First-principles data

crystal	case	theory	remark	segregation energy from the same sort of site in bulk NiAl (negative if bound) (most stable site) [eV]
P_Al at the Σ5(310)[001] STGB in NiAl (CsCl structure)	1.29 solute atoms per nm²	r2SCAN meta-GGA	not checked against measurements	-0.84